Within PBEsol, Si: silicon with 3 N and 1 Si added, in charge state +1, structure 76d4c7 is found to have a relative energy (starting structure = 0) of 1.71 eV.